{"compound": "PtCuAl4(110) slab", "space_group": "Cmme", "system": "8.9 Å film", "method": "DFT (PBE)", "remark": "doubtful: it includes the strain energy of another functional's geometry", "γ_surf [J/m²]": 1.21}
{"compound": "SnGeSb2Te5(010) slab", "space_group": "Cm", "system": "6.2 Å film", "method": "DFT (PBE)", "ionization energy [eV]": 4.51}